We ran r2SCAN+rVV10 on a 4-atom Ti cluster on TiN(111) capped by 1 ML O occupying the N sites of the following layer (lowest heaped or upright form) (remark: an idealized termination) and found that its minimum Ti–Ti distance within the cluster is 2.56 Å, its shortest bond length to surface O is 2.01 Å, its Bader net charge on the supported cluster (positive = electron-deficient) is 3.44 e, its μ$_{spin}$(cluster), Hirshfeld is 2.5 μB and its cluster/support interaction energy with the isolated cluster kept at its adsorbed geometry (positive for attraction) is 10.72 eV.